First-principles data

| crystal | symmetry | case | functional | remark | result |
|---|---|---|---|---|---|
| Zr<sub>2</sub>Si (1 0 1) | No. 140 | 6.2 Å film | LDA | - | density of states within about 0.2 eV of the Fermi energy 1.070 states/eV per atom |
| rock-salt SnSb | Fm-3m | - | PBE | - | density of states within about 0.2 eV of the Fermi energy 0.475 states/eV per atom; average band velocity magnitude at E<sub>F</sub> 13.04 10⁵ m/s |
| Rh<sub>3</sub>Si<sub>2</sub> | - | (0001) film, about 10 Å thick | rSCAN | - | density of states within about 0.2 eV of the Fermi energy 0.527 states/eV per atom |
| MoRu | No. 187 | - | PW91 | - | density of states within about 0.2 eV of the Fermi energy 0.927 states/eV per atom; average band velocity magnitude at E<sub>F</sub> 4.960 10⁵ m/s |
| SrIn<sub>2</sub> (10-11) | No. 194 | 7.6 Å film | PBEsol | - | density of states within about 0.2 eV of the Fermi energy 0.808 states/eV per atom |
| Rh | - | (111) film, about 11 Å thick, with Au for the outermost Rh | PBEsol | - | density of states within about 0.2 eV of the Fermi energy 1.137 states/eV per atom |
| In<sub>2</sub>GaAsSb<sub>2</sub> | No. 44 | - | r²SCAN | - | density of states within about 0.2 eV of the Fermi energy 0.526 states/eV per atom |
| CsCl-type PdCu | - | - | r²SCAN | doubtful | density of states within about 0.2 eV of the Fermi energy 0.582 states/eV per atom |
| BaAl<sub>4</sub> (1 0 0) | No. 139 | 11.3 Å film | PBEsol+D3(BJ) | doubtful | density of states within about 0.2 eV of the Fermi energy 0.432 states/eV per atom |
| L12 Fe<sub>3</sub>Pd (1 1 1) | No. 221 | 6.5 Å film | WC | - | density of states within about 0.2 eV of the Fermi energy 1.342 states/eV per atom; spin polarisation near the Fermi level -72.74 %; largest on-site spin moment 2.905 μB |
| CaFe<sub>2</sub>P<sub>2</sub> (1 0 1) | No. 139 | 10.7 Å film | PBE | doubtful | density of states within about 0.2 eV of the Fermi energy 0.853 states/eV per atom |
| MoCo (1 0 1) | No. 123 | 12.8 Å film | AM05 | - | density of states within about 0.2 eV of the Fermi energy 0.990 states/eV per atom |
| Ag3Al4 | R3m | (11-20) surface, 5.8 Å film | PBE | - | density of states within about 0.2 eV of the Fermi energy 0.461 states/eV per atom |
| TiGeSi | C2/c | (001) surface, 4.3 Å film | r²SCAN | - | density of states within about 0.2 eV of the Fermi energy 0.550 states/eV per atom |
| fcc In (0 0 1) | - | 16.4 Å film | PBE | doubtful | density of states within about 0.2 eV of the Fermi energy 0.501 states/eV per atom |
| PtPdGeSi (0 1 0) | No. 11 | 3.6 Å film | PBEsol | - | density of states within about 0.2 eV of the Fermi energy 0.674 states/eV per atom |
| AgCuZn<sub>2</sub> | No. 123 | - | WC | - | density of states within about 0.2 eV of the Fermi energy 0.232 states/eV per atom; average band velocity magnitude at E<sub>F</sub> 12.19 10⁵ m/s |
| TiTaAl<sub>4</sub> (0 1 0) | No. 38 | 5.9 Å film | r2SCAN+SOC | - | density of states within about 0.2 eV of the Fermi energy 0.560 states/eV per atom |
| NiCu5 | C2/m | (100) surface, 8.2 Å film | r²SCAN | - | density of states within about 0.2 eV of the Fermi energy 0.427 states/eV per atom |
| alpha-MoSi<sub>2</sub> (0 0 1) | - | 11.7 Å film | LDA | - | density of states within about 0.2 eV of the Fermi energy 0.346 states/eV per atom |
| Au<sub>2</sub>Cu (0001) | No. 164 | 6.6 Å film | PBE | - | density of states within about 0.2 eV of the Fermi energy 0.314 states/eV per atom |
| sudburyite (PdSb) | No. 194 | - | PBE | - | density of states within about 0.2 eV of the Fermi energy 0.426 states/eV per atom; average band velocity magnitude at E<sub>F</sub> 8.294 10⁵ m/s |
| fcc Cu | - | - | PBEsol | - | density of states within about 0.2 eV of the Fermi energy 0.298 states/eV per atom; average band velocity magnitude at E<sub>F</sub> 10.94 10⁵ m/s |
| beta-Sn | I41/amd | - | PBE | - | density of states within about 0.2 eV of the Fermi energy 0.499 states/eV per atom; average band velocity magnitude at E<sub>F</sub> 12.42 10⁵ m/s |
| ThPd2Si2 | I4/mmm | (100) surface, 8.4 Å film | LDA | - | density of states within about 0.2 eV of the Fermi energy 0.699 states/eV per atom |
| ZrTiGe2 | Amm2 | (010) surface, 7.7 Å film | PBEsol | - | density of states within about 0.2 eV of the Fermi energy 0.792 states/eV per atom |
| CoNi<sub>2</sub>Si<sub>6</sub> (0 0 1) | No. 71 | 5.7 Å film | PBE | - | density of states within about 0.2 eV of the Fermi energy 0.506 states/eV per atom |
| GeSi<sub>2</sub>C<sub>2</sub>Sn | No. 8 | - | r2SCAN+rVV10 | - | density of states within about 0.2 eV of the Fermi energy 0.054 states/eV per atom |
| MgSb<sub>2</sub> | No. 11 | - | PBE | - | density of states within about 0.2 eV of the Fermi energy 0.329 states/eV per atom |
| bcc Mo (1 1 0) | - | 11.1 Å film | LDA | - | density of states within about 0.2 eV of the Fermi energy 0.818 states/eV per atom |
| InAl<sub>2</sub>N<sub>2</sub>P | No. 156 | - | AM05 | - | density of states within about 0.2 eV of the Fermi energy 0.067 states/eV per atom |
| LiPt<sub>2</sub>Sn (10-10) | No. 194 | 11.7 Å film | r2SCAN+SOC | doubtful | density of states within about 0.2 eV of the Fermi energy 0.473 states/eV per atom |